hexagonal In₂MgP₂ (space group #194); HSE06 hybrid DFT; computed band gap: 0.0 eV
rhombohedral Zr₂B (space group #160); vdW-DF3-opt1 (remark: doubtful: it includes the strain energy of another functional's geometry); ΔHf: -0.5 eV atom⁻¹
palmierite-type Nb₂Ba₃O₈, Ir_Nb, 1 out of 4; HSE06 hybrid DFT (remark: doubtful); ΔE_sub: 9.5 eV
monoclinic Pt₂BaSb₂ (space group #12), (110)-oriented surface, t_film = 19.1 Å; vdW-DF2; density of states N(E) averaged over approximately EF ± 0.2 eV: 0.525 states/eV per atom
Cs4ZnAs2 (space group R-3m), (11-20) surface, 15.4 Å film; HISS+SOC (remark: doubtful: it includes the strain energy of another functional's geometry); surface energy per unit area: 0.2 J m⁻²
triclinic Nb₂Cu₃O₈ (space group #2), Ta_Cu (site 1 of 2), 1 out of 6; r2SCAN meta-GGA (remark: not the ground state); lattice parameter along the a axis: 5.661 Å; unit-cell parameter b: 5.707 Å; lattice parameter c: 5.784 Å; average distance from the dopant site to its 4 nearest neighbors: 1.980 Å; change in average atomic volume: 6.013 %
monoclinic MgCd₂S₃ (space group #9); r2SCAN meta-GGA; atomic volume: 24 Å³/atom
TaAgS2 (space group P63/mmc), (10-10) surface, 5.7 Å film; r²SCAN+D3(BJ)-ATM; WF: 4.4 eV
tetragonal PdRhLaP₂ (space group #129), (100)-oriented surface, t_film = 6.3 Å; r2SCAN meta-GGA; WF: 3.9 eV
monoclinic Ru₂NaKO₆ (space group #15), (001)-oriented surface, t_film = 13.7 Å; r2SCAN meta-GGA (remark: not the ground state; doubtful); E_vac − E_VBM: 4.7 eV
Sn3AsTe2 (space group C2/m); r2SCAN meta-GGA; atomic volume: 29 Å³/atom
orthorhombic AuNb₅ (space group #65); r2SCAN meta-GGA; lattice parameter along the a axis: 4.658 Å; unit-cell parameter b: 13.50 Å; lattice parameter c: 3.392 Å; theoretical density: 10.30 g/cm³; average nearest-neighbor distance: 2.800 Å; average distance from Nb to its 8 nearest neighbors: 2.845 Å
trigonal In₃Au₄Sb₃ (space group #156), V_Au⁰ (site 1 of 4), 30-atom supercell, elemental reference states; r²SCAN-L (remark: doubtful: it includes the strain energy of another functional's geometry); formation energy: 0.3 eV
Ag2CO3 (space group P21/m), Ni substituting for C, 1 in 6; HSE06 hybrid DFT (remark: doubtful); computed largest spacing between adjacent energy levels near the Fermi level: 1.008 eV; cell spin magnetic moment: 4 μB; vs lab value: undoped Ag2CO3 (monoclinic, P21/m): band gap = 2.5 eV
monoclinic PdMnO₄ (space group #12); r2SCAN meta-GGA (remark: not the ground state); magnetic moment per atom: 0.5 μB per atom
FeRh4Si2 (space group R-3m), (10-11) surface, 3.5 Å film; rMS-RPBEl (remark: doubtful); electron spin polarization in an energy window around EF: -16.82 %
triclinic GaB₄AsP₃Sb (space group #1); HSE06 hybrid DFT; average distance from As to its 3 nearest neighbors: 2.087 Å
triclinic SnPb₂SeTe₂ (space group #1), V_Se⁰ (next to 4 Pb and 2 Sn), 24-atom supercell; M06-SX; computed HOMO-LUMO gap: 0.085 eV
hexagonal Bi₅HfLa₃ (space group #193), Sr_La, 1 out of 12; HSE06 hybrid DFT; ΔE_sub: 0.7 eV
hexagonal Hf₂S (space group #194), Pd_Hf, 1 out of 16; PBEsol+DMFT; largest persistent d-electron local moment in the paramagnet: 0.057 μB; maximum instantaneous local moment of a d shell: 0.815 μB
HfZrAg2 (space group P4mm), (110) surface, 7.3 Å film; HSE06 hybrid DFT; computed band gap: 0.0 eV
tetragonal Mo₂V (space group #139); HSE06 hybrid DFT; density of states N(E) averaged over approximately EF ± 0.2 eV: 0.392 states/eV per atom; avg. Fermi velocity vF: 8.108 10⁵ m/s
Sc2Co3Ga (space group P63/mmc), (10-10) surface, 8.6 Å film; r2SCAN meta-GGA; WF: 3.5 eV
monoclinic Pt₈Co₃Fe₅ (space group #6); DFT-LDA; density of states N(E) averaged over approximately EF ± 0.4 eV: 0.960 states/eV per atom; electron spin polarization in an energy window around EF: -40.88 %; maximum spin magnetic moment on a single atom: 2.954 μB